{"compound": "HfTa2Ir3Ge3", "space_group": "Imm2", "method": "GGA-PBE", "density [g/cm³]": 13.23, "energy above competing phases [meV/atom]": 50, "cohesive energy [eV/atom]": 6.83, "states at Fermi level [per eV per atom]": 0.86}
{"compound": "Zr4FeOsB4", "space_group": "Pmm2", "method": "GGA-PBE", "density [g/cm³]": 8.36, "energy above competing phases [meV/atom]": 59, "cohesive energy [eV/atom]": 7.02, "states at Fermi level [per eV per atom]": 0.31}
{"compound": "La4O5Se2", "space_group": "C2/m", "method": "r2SCAN+rVV10", "formation energy [eV/atom]": -3.13}
{"compound": "LuCu3BeS4", "space_group": "Pc", "method": "HSE", "volume [Å³/atom]": 17.2}